Within r2SCAN+rVV10 on r2SCAN geometries, cleavage along the (110) plane of tantalum trialuminide (TaAl3) (I4/mmm) (D022 structure, cut between atomic planes 1.36 Å apart, with Al outermost on one side and Ta and Al on the other) (remark: not checked against measurements) is found to have a relaxed work of separation W_sep in the 1×1 surface cell (both surfaces combined) of 3.86 J m⁻², a rigid W_sep (both faces together, unrelaxed) of 4.96 J m⁻² and a peak cohesive stress in unrelaxed cleavage, approximated by the stress at r2SCAN's peak-stress opening of 33.1 GPa.